{"formula": "zero-bias MIM junction of FE HfO₂(001) (Pca2_1) with Mo(110) on both sides", "case": "8 cation planes thick, bcc Mo strained to fit the film, abrupt single-domain model, polarization counted from cubic fluorite, with 1 O removed for each outermost cation at its top interface, polarized away from the top interface", "xc": "r2SCAN+rVV10", "remark": "not checked against measurements", "out-of-plane zero-field polarization of the structure in the film's middle (counted from cubic fluorite) [μC/cm²]": 60.3, "electric displacement field in the film's middle [μC/cm²]": 62.2, "out-of-plane strain in the film's middle (relative to the bulk at the same in-plane lattice) [%]": -0.2, "mean out-of-plane polar cation-anion offset in the bulk [Å]": 0.29}